{"compound": "N on O's site in amorphous InGaZnO4 of low density (5.24 g/cm³)", "system": "at an O site originally bonded to Zn at 2.02 Å, Zn at 2.04 Å, In at 2.22 Å, In at 2.23 Å", "method": "HSE", "remark": "a learned potential made the glass; not checked against measurements, and a related check on crystals missed; a single hole may be bound too weakly; one site in one model; includes a lasting rearrangement of the glass", "(1+/0) level's depth below the conduction band minimum [eV]": 0.90, "(1+/0) level relative to the valence band maximum [eV]": 1.77}